DFT results

When Al1 Br1 H1 (C2/m) (constrained to the InHBr lattice) is calculated with DFT (PBEsol), the mean nearest-neighbour distance is 2.028 angstrom and the avg. NN distance at the Al site (7 neighbors) is 3.161 angstrom.

When Cu2 Eu3 Mg2 P4 (P-3m1) (constrained to the Ba3Mg2Cu2P4 lattice) is calculated with DFT (PBEsol), the mean nearest-neighbour distance is 2.703 angstrom and the average first-shell bond length around the Eu site is 3.251 angstrom.

When Al1 Ga2 In1 Sb4 (I-4) (uniaxial [110] strain of +3%, laterally clamped) is calculated with r2SCAN meta-GGA, the mean nearest-neighbour distance is 2.699 angstrom, the shortest In–neighbor distance in the first coordination shell is 2.831 angstrom and the longest In–neighbour distance in the first coordination sphere is 2.855 angstrom.

When Hf1 Mo1 N4 Ti2 (Pmmm) (constrained to the HfZrTi2N4 lattice) is calculated with r2SCAN meta-GGA, the mean nearest-neighbour distance is 2.168 angstrom and the avg. NN distance at the Mo site (6 neighbors) is 2.224 angstrom.

We ran r2SCAN meta-GGA on Al1 F1 K2 O2 (P-3m1) (constrained to the K2RhO2F lattice) and found that its mean nearest-neighbour distance is 2.310 angstrom and its avg. NN distance at the Al site (6 neighbors) is 2.094 angstrom.

When Ge1 Nb1 Ni1 (P4/nmm) (constrained to the ZrNiGe lattice) is calculated with r2SCAN meta-GGA, the mean nearest-neighbour distance is 2.549 angstrom and the avg. NN distance at the Nb site (9 neighbors) is 2.826 angstrom.

When As2 In4 N1 P1 (Cm) (uniaxial [001] strain of +3%, laterally clamped) is calculated with r2SCAN meta-GGA, the mean nearest-neighbour distance is 2.413 angstrom, the shortest As–neighbor distance in the first coordination shell is 2.580 angstrom and the longest As–neighbour distance in the first coordination sphere is 2.751 angstrom.

When NiAs-type PtSn (P63/mmc) ((11-20) biaxial strain, ε_∥ = +1.6%, ε_⊥ = 0) is calculated with r2SCAN meta-GGA, the mean nearest-neighbour distance is 2.779 angstrom, the shortest Sn–neighbor distance in the first coordination shell is 2.779 angstrom and the longest Sn–neighbour distance in the first coordination sphere is 2.782 angstrom.

We ran HSE06 hybrid DFT on Cs1 F6 Os1 (R-3m) (+2.4% shear deformation between [1-100] and [11-20]) and found that its mean nearest-neighbour distance is 2.039 angstrom, its shortest F–neighbor distance in the first coordination shell is 1.879 angstrom and its longest F–neighbour distance in the first coordination sphere is 1.880 angstrom.

We ran r2SCAN meta-GGA on Br2 I1 Rb1 (R-3m) (constrained to the KIBr2 lattice) and found that its mean nearest-neighbour distance is 2.860 angstrom and its avg. NN distance at the Rb site (6 neighbors) is 3.332 angstrom.

When Cu2VTeS3 (Cm) (+1.5% biaxial strain in the (001) plane, other dimensions held) is calculated with r²SCAN+D3(BJ), the mean nearest-neighbour distance is 2.247 angstrom, the shortest Te–neighbor distance in the first coordination shell is 2.545 angstrom and the longest Te–neighbour distance in the first coordination sphere is 2.562 angstrom.

When ordered Lu2Se2.5S0.5 (P-1) (constrained to the Y4Se5S lattice) is calculated with DFT (PBEsol), the mean nearest-neighbour distance is 2.746 angstrom and the avg. NN distance at the Lu site (6 neighbors) is 2.799 angstrom.

When Zr2Ti2SnSb (I4mm) (on the lattice of Zr2Ti2BiSb) is calculated with r2SCAN meta-GGA, the mean nearest-neighbour distance is 2.884 angstrom and the avg. NN distance at the Sn site (9 neighbors) is 2.918 angstrom.

We ran r2SCAN meta-GGA on 1T-PdSe2 (P-3m1) (+0.75% shear deformation between [0001] and [1-100]) and found that its mean nearest-neighbour distance is 2.527 angstrom, its shortest Pd–neighbor distance in the first coordination shell is 2.527 angstrom and its longest Pd–neighbour distance in the first coordination sphere is 2.528 angstrom.

We ran r²SCAN+rVV10 on Cr1 Ga2 Se4 (P-3m1) (constrained to the CrGa2S4 lattice) and found that its mean nearest-neighbour distance is 2.364 angstrom and its average first-shell bond length around the Se site is 2.429 angstrom.

When CsCl-type KH (+1.2% (001) biaxial strain) is calculated with r2SCAN meta-GGA (remark: doubtful), the mean nearest-neighbour distance is 2.940 angstrom, the shortest H–neighbor distance in the first coordination shell is 2.940 angstrom and the longest H–neighbour distance in the first coordination sphere is 2.940 angstrom.